DFT results

crystal, case, theory, remark, ⁶⁷Zn quadrupole coupling constant (C_Q) [MHz]
amorphous InGaZnO4 generated with a cooling rate of 270 K/ps, "Zn atom (bonded to 5 O at 1.88 to 2.24 Å), pristine, quenched model 1", LAK on r2SCAN geometries, such values missed their lab check; a learned potential made the glass, -23.5